{"formula": "amorphous In-Ga-Zn-O (In:Ga:Zn = 3:1:2)", "case": "O vacancy (charge +1; the missing O was bonded to 1 In and 2 Zn; nearest metals In at 2.0 Å, Zn at 2.1 Å, Zn at 2.2 Å, In at 3.3 Å and Ga at 3.5 Å)", "xc": "DFT-HSE06", "remark": "not checked against measurements; a learned potential made the glass", "energy relative to the mean of the two neighbouring charge states (positive if this form is never stable) [eV]": 1.32}
{"formula": "reaction Ru(tmm)* → Ru* + tmm* on Ru/Si-terminated CsCl-type RuSi(110)", "case": "tmm: trimethylenemethane", "xc": "r2SCAN+rVV10//rev-vdW-DF2", "remark": "this method puts whole depositions too far uphill", "reaction energy (each species adsorbed separately) [eV]": 0.77}